Computed values

We ran r²SCAN on Hg2MoWO8 [C2] and found that its average bond length from Mo to its 4 closest atoms is 1.832 Å.